Simulation summary

Compound, Symmetry, Method, Result, expt.
CuInZrTe3, P21/m, r2SCAN+rVV10, inverse volume compressibility 32.1 GPa, -
Ca2AgIrO6, P1, DFT (r2SCAN), stiffness coefficient c45 1.7 GPa; stiffness coefficient c46 -4.0 GPa; stiffness coefficient c56 -0.6 GPa, -
Na₂KCl₃, "P-3m1, trigonal", r2SCAN shifted to the HSE06 gap, refractive index in the long-wavelength limit 1.57; electronic contribution to the dielectric constant 2.46; n at 589 nm 1.59; zero-frequency electronic birefringence Δn(0) 0.003; optical anisotropy Δn (589 nm) 0.003; Abbe number V_d 49, Na2KCl3 (phase not stated): refractive index 1.523 (at 589 nm)
Y₂LaSe₃, "Immm, orthorhombic", r2SCAN+rVV10, mean La Bader volume 22.8 Å^3; mean Y Bader volume 16.4 Å^3; mean Se Bader volume 31.7 Å^3, -